Simulation summary

compound, symmetry, case, lab value, theory, remark, calculated smallest direct gap [eV]
chalcopyrite AgGaSe2, -, uniaxial strain ∥ [100]: +0.8%, unstrained AgGaSe2 (I-42d): band gap 1.83 eV, PBE0@PBE, -, 1.900
Sr2TiSnO6, C2/m, -, -, r²SCAN+rVV10, -, 3.202
ordered In0.5Al0.5N, "P3m1, #156", under biaxial strain of -2% in the (0001) plane, "In0.5Al0.5N (alloy, wurtzite, P63mc): optical gap 2.56 eV (film, sputtered on sapphire, degenerate n-type 10^20-10^21 cm-3, Burstein-Moss shifted)", PBE, doubtful: the gap is so narrow that the bands may be crossed or inverted, 0.117
KTaS3, "R3m, #160", at 6 GPa, -, PBE0, -, 2.724